DFT results

[TASK on r2SCAN+rVV10 geometries] tetragonal P4mm KNbO3(001) ferroelectric capacitor with Rh(001) electrodes under short-circuit boundary conditions, ferroelectric thickness 16 cation layers, lower face NbO2, upper face KO, fcc rhodium contacts strained to match it, ideally abrupt interfaces, one domain, P toward the top contact after switching on its own from the opposite direction (remark: not checked against measurements; a band edge is near the Fermi level in r2SCAN+rVV10, so carriers may spill into the film): out-of-plane electric field in the film (negative when opposite to the polarization) = -0.5 MV/cm
[r²SCAN] orthorhombic Pca2_1 HfO2:Ca (3.12% of cation sites) with compensating vacancies on 1.56% and additional uncompensated vacancies on 3.12% of the O sites, fully relaxed (zero stress), one Hf31CaO61 SQS realization, single ferroelectric domain, Voigt axes 1 ∥ long lattice vector and 3 ∥ P counted from fluorite (remark: not checked against measurements): elastic constant C44 = 89 GPa, elastic constant C55 = 82 GPa, elastic constant C66 = 120 GPa
[r2SCAN+rVV10] Si0.5Ge0.5(100)-(2×1):Cl (one Cl per dimer atom), etch step H(g) → H (on the site's neighbour Si), with the surface's Ge-Si parted (the first reaction of H• near the Ge-Si back bond of (*Si)2(*SiCl)GeCl), near the site: one Si that starts bonded to Si at 2.34, Ge at 2.39, Ge at 2.40 and Ge at 2.40 Å, 1.22 nm² cell (remark: one random arrangement of the alloy; the saddle may be that of another motion; so low a frequency is only rough): lower bound on the magnitude of the TS imaginary frequency = 173 1/cm
[RPBE] H at the Al Σ3 (111)[1-10] symmetric tilt GB (fcc), 0.83 nm² per solute atom (remark: only its sign in r2SCAN was checked against measurements): change in Griffith work of interfacial separation per solute atom (Rice-Wang, negative if embrittling), solute at the energetically preferred site on either fracture surface = -0.48 eV